{"formula": "LaYCN2O2", "sg": "P3m1, trigonal", "xc": "DFT-HSE06", "energy of formation [eV/atom]": -2.28}
{"formula": "Y5SbBi4", "sg": "I4/m, tetragonal", "xc": "DFT-HSE06", "remark": "doubtful: it includes the strain energy of another functional's geometry", "energy of formation [eV/atom]": -1.20}
{"formula": "TaIr intermetallic", "sg": "Cmcm, orthorhombic", "xc": "DFT (LDA)", "remark": "doubtful: it includes the strain energy of another functional's geometry", "energy of formation [eV/atom]": -0.53}
{"formula": "RaAgSCl", "sg": "P4/nmm, tetragonal", "xc": "PET-MAD-S 1.6 (machine-learned potential)", "energy of formation [eV/atom]": -1.65}